Task: estimate the r²SCAN+D3(BJ) result for C6H14O5 [C2, #5] (at a pressure of 4.5 GPa) (remark: without LO-TO splitting).
Answer: highest optical phonon frequency at Γ 3307 cm⁻¹

Task: estimate the r²SCAN result for Y2Ni4AlGe3 [P-4m2, #115] (uniaxially strained by -3% along [100]).
Answer: calculated VBM–CBM gap 0.0 eV